Ti adatom on free-standing 1L 1H-MoS2 with a MoS6 nanopore (one Mo and all six S bonded to it absent) / RPBE on r²SCAN+rVV10 geometries (remark: the same calculation in r2SCAN+rVV10 missed its lab check; the empty opening is metastable) / binding energy (at its deepest site, against the free atom, positive if bound): 6.97 eV / energy relative to an adatom on the pristine sheet (at its deepest site): -4.89 eV
one Pt atom on free-standing monolayer 1H-MoSe2 with a vacancy of one Mo and all its six Se neighbours / RPBE on r²SCAN+rVV10 geometries (remark: the same calculation in r2SCAN+rVV10 missed its lab check; the empty opening is metastable) / binding energy (at its deepest site, against the free atom, positive if bound): 6.30 eV / energy relative to an adatom on the pristine sheet (at its deepest site): -4.26 eV
one Zr atom on free-standing graphene with a six-atom hole (one ring) whose 6 rim atoms each carry one F / RPBE on r²SCAN+rVV10 geometries (remark: the same calculation in r2SCAN+rVV10 missed its lab check; a lower state that displaces an atom of the sheet isn't counted) / binding energy (at its deepest site, against the free atom, positive if bound): 1.74 eV / energy relative to an adatom on the pristine sheet (at its deepest site): -0.35 eV
copper (#225), C_i-H_i defect pair, 108-site supercell, 2.73 Å apart, sharing 2 host neighbours, C beside 6 Cu, H beside 6 Cu / PBEsol on rescaled r²SCAN geometries (remark: not checked against measurements) / binding energy (positive if they attract): -0.056 eV
single Sb atom on freestanding graphene with a divacancy reconstructed into three pentagons and three heptagons / HSE06+rVV10 on r²SCAN+rVV10 geometries (remark: the same calculation in r2SCAN+rVV10 missed its lab check) / binding energy (at its deepest site, against the free atom, positive if bound): 0.99 eV / energy relative to the free atom (at the transition state for passing through): 5.04 eV / energy relative to an adatom on the pristine sheet (at its deepest site): -0.80 eV / energy relative to an adatom on the pristine sheet (at the transition state for passing through): 5.24 eV
one Au atom on free-standing monolayer 1T-ZrS2 with one S vacancy in the upper face / HSE06+rVV10 on r²SCAN+rVV10 geometries (remark: the same calculation in r2SCAN+rVV10 missed its lab check) / binding energy (at its deepest site, against the free atom, positive if bound): 4.11 eV / energy relative to the free atom (at the transition state for passing through): -1.40 eV / energy relative to an adatom on the pristine sheet (at its deepest site): -2.74 eV / energy relative to an adatom on the pristine sheet (at the transition state for passing through): -0.03 eV
Ag adatom on free-standing 1L 1H-MoS2 with one top-face S atom exchanged for O / r²SCAN+rVV10 (remark: this method missed its lab check) / binding energy (at its deepest site, against the free atom, positive if bound): 0.93 eV / energy relative to the free atom (at the transition state for passing through): 5.22 eV / energy relative to bulk Ag (at its deepest site): 2.23 eV / energy relative to bulk Ag (at the transition state for passing through): 8.38 eV / energy relative to an adatom on the pristine sheet (at its deepest site): -0.07 eV / energy relative to an adatom on the pristine sheet (at the transition state for passing through): 6.09 eV
one oxygen atom on defect-free free-standing single-layer hexagonal BN / HSE06-D3(BJ) on r²SCAN+rVV10 geometries (remark: barely checked against measurements) / binding energy (at its deepest site, against the free atom, positive if bound): 1.40 eV / energy relative to ½ O2 (at its deepest site): 1.28 eV
single Cr adatom on a free-standing pristine 1T-PtSe2 monolayer / RPBE on r²SCAN+rVV10 geometries (remark: the same calculation in r2SCAN+rVV10 missed its lab check) / binding energy (at its deepest site, against the free atom, positive if bound): 2.28 eV
single Fe atom on unsupported 1H-phase MoS2 monolayer with one Mo atom removed / RPBE on r²SCAN+rVV10 geometries (remark: the same calculation in r2SCAN+rVV10 missed its lab check) / binding energy (at its deepest site, against the free atom, positive if bound): 8.20 eV / energy relative to an adatom on the pristine sheet (at its deepest site): -6.63 eV
aluminum (#225), pair of substitutional titanium atoms on the Al sublattice, 108-site supercell / RPBE on rescaled r²SCAN geometries (remark: the same calculation in r2SCAN missed its lab check on indium's pairs in Cu and Ag; takes r2SCAN's k-mesh correction, which is too large for this functional) / binding energy (of the most stable configuration found, positive if they attract): 0.123 eV
copper dialuminide (#140), C_i-H_i defect pair, θ phase structure, 96-site supercell, 2.95 Å apart, sharing no host neighbours, C beside 4 Al, H beside 2 Al / r2SCAN (remark: not checked against measurements) / binding energy (positive if they attract): 0.152 eV
Hf adatom on a free-standing 1H-MoSe2 monolayer containing a single top-layer Se vacancy / rev-vdW-DF2 on r²SCAN+rVV10 geometries (remark: the same calculation in r2SCAN+rVV10 missed its lab check) / binding energy (at its deepest site, against the free atom, positive if bound): 6.64 eV / energy relative to an adatom on the pristine sheet (at its deepest site): -4.54 eV
one C atom on free-standing graphene with a single C vacancy / rev-vdW-DF2 on r²SCAN+rVV10 geometries (remark: barely checked against measurements) / binding energy (at its deepest site, against the free atom, positive if bound): 15.48 eV
one Al adatom on unsupported graphene with a divacancy whose 4 edge carbons are replaced in alternation by N and O / HSE06+rVV10 on r²SCAN+rVV10 geometries (remark: the same calculation in r2SCAN+rVV10 missed its lab check) / binding energy (at its deepest site, against the free atom, positive if bound): 3.72 eV / energy relative to an adatom on the pristine sheet (at its deepest site): -2.58 eV
ruthenium (#194), Ti_Ru-C_i pair, 96-site supercell, 3.34 Å apart, sharing 3 host neighbours, C beside 6 Ru / PBEsol on rescaled r²SCAN geometries (remark: not checked against measurements) / binding energy (positive if they attract): 0.165 eV